At the PBEsol level, double perovskite Sr2CrTaO6 (magnetic ordering: ferromagnetic) shows a largest local magnetic moment (spin contribution) of 2.629 Bohr magnetons.

According to r2SCAN, Sc5Si4 [C2/m] has a volume of 18.8 Å³/atom.

According to PBEsol, the Hf-Nb-In compound HfNb2In [#123] (remark: doubtful: the cell is unstable against strain in DFT) has a c11 of 154.8 GPa, a c12 of 197.0 GPa, a c13 of 100.5 GPa, a c33 of 226.1 GPa and a c44 of 67.13 GPa.

At the HSE03 level, the titanium vanadium ruthenium nitride Ti2VRuN4 [#187] (at the lattice parameters of Ti2ZrRuN4) shows a calculated band-gap energy of 0.00 eV.

At the rVV10 level, CSe2 [Pbcn] (remark: doubtful) shows a mh* (harmonic average over directions) of 0.661 m0.

According to PBEsol, the Mn-Fe-Ni compound MnFeNi6 [#123] (at a pressure of 4 GPa) has a unit-cell edge length a of 3.475 Å, a lattice parameter c of 13.94 Å, a theoretical density of 9.130 g/cm³, an average nearest-neighbor distance of 2.447 Å, a distance from nickel to the closest atom in its first coordination shell of 2.436 Å and a largest Ni–ligand distance in the first coordination shell of 2.486 Å.

According to r2SCAN, the copper hafnium zirconium arsenide Cu6Hf2ZrAs6 [#162] has a volume of 17.0 Å³/atom.

According to RS-DDH, the sodium cadmium iodide NaCdI3 [#148] has a calculated smallest direct gap of 3.883 eV.

According to PBEsol, TiTaCo4Ag2 [P-4m2] has a volume of 12.9 Å³/atom.

At the HSE06 level, the Ti-Fe-Al compound Ti2Fe3Al [#123] (uniaxial ε_[001] = +3%, ε⊥ = 0) shows a calculated band-gap energy of 0.00 eV.

According to HSE06+D3, C16H12Te2 [P21/c] has an average first-shell bond length around the Te site of 2.055 Å.

At the vdW-DF2 level, LaY3Hf4O14 [R-3m] shows an electron effective mass of 0.68 m0.

At the LDA level, the Sr-Ag compound Sr5Ag [#123] ((100) biaxial strain, ε = +1%) shows a volume of 39.9 Å³/atom.

According to PET-OMat-S (machine-learned potential), NpAsTe [#129] has a volume of 25.3 Å³/atom.

At the MS2 level, Mg6AgGa2 [P-62m] shows an electronic density of states near the Fermi level (within about 0.2 eV) of 0.371 states/eV per atom.

According to HSE06, SrBiFeSnO6 [#146] (remark: not the ground state) has a theoretical density of 7.312 g/cm³, an average nearest-neighbor distance of 2.099 Å, a unit-cell edge length a of 5.650 Å, a lattice parameter c of 13.98 Å and an average distance from the Sn site to its 6 nearest neighbors of 2.064 Å.

At the PBEsol level, the tantalum chromium aluminum carbide TaCr2AlC2 [#194] shows an electronic density of states near the Fermi level (within about 0.4 eV) of 0.651 states/eV per atom, a spin polarization ratio near the Fermi energy of 14.58 %, a Hill-averaged shear modulus GH of 121.5 GPa, a Hill Young's modulus EH of 298.9 GPa, a c11 of 331.2 GPa and a c12 of 60.14 GPa.

At the PBEsol level, CaSc2Pt3 [P4/mmm] shows a c33 of 163.3 GPa, a c44 of 46.93 GPa, a Poisson's ratio νH in the Hill approximation of 0.352, an isotropic aggregate VP of 3.878 km s⁻¹, a transverse elastic wave velocity in the polycrystal of 1.855 km s⁻¹ and a Debye characteristic temperature from elastic data of 235.1 K.

At the HSE12 level, the Cd-Ga-Sn compound Cd2Ga2Sn3 [#2] shows a calculated band-gap energy of 0.00 eV.

At the PET-OMat-S (machine-learned potential) level, the strontium magnesium selenide SrMg5Se6 [#12] shows a lowest zone-center optical phonon frequency (negative if imaginary) of 76.35 cm^-1.

According to HSE06, ordered Y2Se0.5Te2.5 [#12] ((010) biaxial strain, ε = +1.2%) has a volume of 34.6 Å³/atom.

According to PBEsol, the Ta-Ir-Ag-Al compound TaIrAgAl [#216] has an E_f of -0.27 eV/atom.

At the HSE06 level, ordered Ta1.5Nb0.5Ru [#12] (remark: doubtful: it includes the strain energy of another functional's geometry) shows a total-energy difference E − E(ordered Amm2) of 2.465 meV atom⁻¹.

At the TM level, the Ni-Ag compound Ni5Ag3 [#69] (uniaxial strain ε = -3.6% along [100]) shows a calculated band-gap energy of 0.00 eV.